{"compound": "alpha-gallium(III) nitride", "system": "vacancy–Sc complex (v_Ga–Sc_Ga), charge 0, spin 3/2, about Cs symmetry", "method": "PBEsol on HSE06 geometries", "net spin on all the Ga atoms [electrons]": 0.01, "net spin on all the N atoms [electrons]": 2.98, "net spin on all the Sc atoms [electrons]": 0.01}